CsHoSiS$_4$ (P2$_1$2$_1$2$_1$, orthorhombic)
functional: r2SCAN+rVV10
isochoric specific heat at 298 K: 0.339 J/(g K)

K$_2$TiF$_5$ (Pnma, orthorhombic)
functional: r2SCAN+U
isochoric specific heat at 298 K: 0.793 J/(g K)

Zn$_2$NiSeO$_6$ (C2/c, monoclinic)
functional: r2SCAN+U
isochoric specific heat at 298 K: 0.507 J/(g K)

Cs$_2$SeBr$_4$ (I4/mmm, tetragonal)
functional: r2SCAN+rVV10
isochoric specific heat at 298 K: 0.258 J/(g K)

disodium hexafluorotitanate (P321, trigonal)
functional: r²SCAN
isochoric specific heat at 298 K: 0.906 J/(g K)

Y$_3$ONTe$_2$ (Pnma, orthorhombic)
functional: r²SCAN
isochoric specific heat at 298 K: 0.279 J/(g K)

SCOC (I4/mmm, tetragonal)
functional: r²SCAN
isochoric specific heat at 298 K: 0.460 J/(g K)

Rb2CdP2O7 (P21/c)
functional: r²SCAN
isochoric specific heat at 298 K: 0.465 J/(g K)

Sr2MnSn2O8 (C2/m)
functional: r2SCAN+U
isochoric specific heat at 298 K: 0.420 J/(g K)

Na2CoCl4 (Pnma)
functional: r2SCAN+U
isochoric specific heat at 298 K: 0.668 J/(g K)

MnInCr$_2$O$_6$ (P1, triclinic)
functional: r2SCAN+U
isochoric specific heat at 298 K: 0.503 J/(g K)

α-silver antimony disulfide (C2/c, monoclinic)
functional: r²SCAN
isochoric specific heat at 298 K: 0.318 J/(g K)